## D019 MoIr3, point defect Cu_Mo, 1 of 6 replaced
hybrid DFT (HSE06) results
density of states within about 0.4 eV of the Fermi energy: 0.381 states/eV per atom